When a vacant Zr site in monoclinic zirconium dioxide (net magnetization 0 μB (q = -2), 1 μB (q = -3), metastable geometry for q = -3) is calculated with DD-r²SCAN (remark: one charge is never the lowest (negative U); from an extrapolated curve; such values missed their lab check), the relaxation energy (charge -2, from the geometry of charge -3) is 3.24 eV and the relaxation energy (charge -3, from the geometry of charge -2) is 4.31 eV.
We ran HISS on Hg substituting for Ga in IGZO (InGaZnO$_{4}$) (P2/m, No. 10) (cation-ordered cell, M = 1 μB at charge 0, M = 0 μB at charge -1) (remark: such values missed their lab check) and found that its relaxation energy (charge 0, from the geometry of charge -1) is 0.89 eV, its Huang Rhys factor (charge 0, from the geometry of charge -1) is 23, its effective phonon energy (charge 0, along the 0/-1 configuration coordinate) is 33 meV, its relaxation energy (charge -1, from the geometry of charge 0) is 0.97 eV, its Huang Rhys factor (charge -1, from the geometry of charge 0) is 27 and its effective phonon energy (charge -1, along the 0/-1 configuration coordinate) is 30 meV.
When interstitial H complexed with P substituting for Si in β-silicon nitride (total magnetic moment 0 μB for q = 0 and 1 μB for q = -1) is calculated with r²SCAN (remark: it has rearranged away from the named sites; one charge is never the lowest (negative U); such values missed their lab check), the relaxation energy (charge 0, from the geometry of charge -1) is 1.92 eV, the Huang Rhys factor (charge 0, from the geometry of charge -1) is 29, the effective phonon energy (charge 0, along the 0/-1 configuration coordinate) is 63 meV, the effective phonon energy (charge -1, along the 0/-1 configuration coordinate) is 36 meV and the emission width at 0 K (hole capture at charge -1) is 0.60 eV.
When a vacant Si site complexed with O substituting for C in 4H-silicon carbide (hk configuration, C(h) and Si(k) sites, total magnetic moment 2 μ_B for q = 0 and 1 μ_B for q = -1) is calculated with DD-r²SCAN (remark: such values missed their lab check), the relaxation energy (charge 0, from the geometry of charge -1) is 0.35 eV, the Huang Rhys factor (charge 0, from the geometry of charge -1) is 4.8, the effective phonon energy (charge 0, along the 0/-1 configuration coordinate) is 63 meV, the relaxation energy (charge -1, from the geometry of charge 0) is 0.35 eV, the Huang Rhys factor (charge -1, from the geometry of charge 0) is 4.6 and the effective phonon energy (charge -1, along the 0/-1 configuration coordinate) is 68 meV.
We ran HSE on Os substituting for Hf in monoclinic hafnia (total magnetic moment 2 μB for q = 0 and 1 μB for q = -1) (remark: such values missed their lab check) and found that its relaxation energy (charge 0, from the geometry of charge -1) is 0.85 eV, its Huang Rhys factor (charge 0, from the geometry of charge -1) is 16, its effective phonon energy (charge 0, along the 0/-1 configuration coordinate) is 46 meV, its relaxation energy (charge -1, from the geometry of charge 0) is 0.84 eV, its Huang Rhys factor (charge -1, from the geometry of charge 0) is 16 and its effective phonon energy (charge -1, along the 0/-1 configuration coordinate) is 45 meV.
We ran HISS on Re substituting for Ga in gallium(III) nitride (GaN) (total magnetic moment 1 μB for q = +1 and 0 μB for q = 0) (remark: such values missed their lab check) and found that its relaxation energy (charge +1, from the geometry of charge 0) is 0.58 eV, its Huang Rhys factor (charge +1, from the geometry of charge 0) is 12, its effective phonon energy (charge +1, along the +1/0 configuration coordinate) is 41 meV, its relaxation energy (charge 0, from the geometry of charge +1) is 0.56 eV, its Huang Rhys factor (charge 0, from the geometry of charge +1) is 12 and its effective phonon energy (charge 0, along the +1/0 configuration coordinate) is 40 meV.
When a vacant Si site in alpha-quartz silicon dioxide (net magnetization 0 μB (q = 0), 1 μB (q = -1), metastable geometry for q = -1) is calculated with HISS (remark: a lower electronic state was found; one charge is never the lowest (negative U); such values missed their lab check), the relaxation energy (charge 0, from the geometry of charge -1) is 4.22 eV.
We ran DD-r²SCAN on substitutional Pt in silicon (Si) (total magnetic moment 0 μB for q = 0 and 1 μB for q = -1) (remark: the spin is unsure; such values missed their lab check) and found that its relaxation energy (charge 0, from the geometry of charge -1) is 0.13 eV, its Huang Rhys factor (charge 0, from the geometry of charge -1) is 7.2, its effective phonon energy (charge 0, along the 0/-1 configuration coordinate) is 18 meV, its relaxation energy (charge -1, from the geometry of charge 0) is 0.14 eV, its Huang Rhys factor (charge -1, from the geometry of charge 0) is 10 and its effective phonon energy (charge -1, along the 0/-1 configuration coordinate) is 13 meV.
We ran HSE on P substituting for O in bixbyite indium(III) oxide (total magnetic moment 1 μB for q = +4 and 0 μB for q = +3) (remark: it has rearranged away from the named sites; one charge is never the lowest (negative U); such values missed their lab check) and found that its relaxation energy (charge +4, from the geometry of charge +3) is 1.10 eV and its relaxation energy (charge +3, from the geometry of charge +4) is 0.79 eV.
We ran DD-r²SCAN on Cu substituting for Ga in β-gallium(III) oxide (C2/m, No. 12) (Ga site in a shell of 6 O, mean radius 2.00 Å, charge states +1 and 0 with net moments of 3 μB and 2 μB respectively) (remark: such values missed their lab check) and found that its relaxation energy (charge +1, from the geometry of charge 0) is 1.01 eV, its Huang Rhys factor (charge +1, from the geometry of charge 0) is 25, its effective phonon energy (charge +1, along the +1/0 configuration coordinate) is 33 meV, its relaxation energy (charge 0, from the geometry of charge +1) is 1.28 eV, its Huang Rhys factor (charge 0, from the geometry of charge +1) is 29 and its effective phonon energy (charge 0, along the +1/0 configuration coordinate) is 39 meV.
We ran HSE on Rh substituting for Al in α-aluminum oxide (R-3c, No. 167) (total magnetic moment 2 μB for q = -2 and 1 μB for q = -3) (remark: one charge is never the lowest (negative U); such values missed their lab check) and found that its relaxation energy (charge -2, from the geometry of charge -3) is 2.84 eV.